First-principles data

Cu(dmap) adsorbed on Al/Cu-terminated θ-CuAl2(101), dmap: 1-dimethylamino-2-propoxide by rev-vdW-DF2 → shortest Cu-Al distance (adsorbate Cu, surface Al) 2.45 Å, shortest Cu(adsorbate)–Cu(surface) bond length 2.54 Å, shortest O-Al distance (adsorbate O, surface Al) 1.78 Å, shortest O-Cu distance (adsorbate O, surface Cu) 2.13 Å, longest carbon-carbon bond length in the adsorbate 1.53 Å, C-O bond length of the adsorbed species 1.42 Å